First-principles data

When orthorhombic Fe3CoPdNi3 (Pmm2, orthorhombic) is calculated with DFT (r2SCAN), the net magnetization is 1.6 Bohr magnetons per atom.
When the (100) surface of InMnF3 (Ama2) (8.1 Å film) is calculated with optB88-vdW (remark: not the ground state), the net magnetization is 1.0 Bohr magnetons per atom.
We ran DFT (r2SCAN) on the (110) surface plane of tetragonal ZrMoO4 (I41/amd, tetragonal) (film thickness 8.8 Å) and found that its net magnetization is 0.3 Bohr magnetons per atom.
We ran hybrid DFT (HSE06) on the (110) surface plane of cubic MnAu2Zn (Fm-3m, cubic) (film thickness 4.4 Å) and found that its net magnetization is 1.2 Bohr magnetons per atom.
When the (110) surface of Fe3Pt2Ni (P4/mmm) (5.6 Å film) is calculated with hybrid DFT (HSE06), the net magnetization is 1.9 Bohr magnetons per atom.
We ran DFT-PBEsol on the (11-20) surface of AuCoO2 (R-3m) (4.3 Å film) and found that its net magnetization is 0.5 Bohr magnetons per atom.
When orthorhombic FeNiB (Ima2, orthorhombic) is calculated with optB86b-vdW, the net magnetization is 0.7 Bohr magnetons per atom.
When the (101) surface of Ti4Fe5Ga (P4/mmm) (8.6 Å film) is calculated with DFT-PBEsol, the net magnetization is 0.3 Bohr magnetons per atom.
When the (010) surface plane of orthorhombic PtNiCu3 (Imm2, orthorhombic) (film thickness 3.5 Å) is calculated with PBEsol+SOC, the net magnetization is 0.1 Bohr magnetons per atom.
When the (100) surface of SrMnSb2 (P4/nmm) (8.7 Å film) is calculated with SCAN+rVV10 (remark: not the ground state), the net magnetization is 0.8 Bohr magnetons per atom.
When the (100) surface plane of tetragonal Nb2Fe (I4/mmm, tetragonal) (film thickness 4.7 Å) is calculated with DFT (r2SCAN), the net magnetization is 0.6 Bohr magnetons per atom.
We ran DFT-PBEsol on Hf2FeN2 (I4/mmm) and found that its net magnetization is 0.0 Bohr magnetons per atom.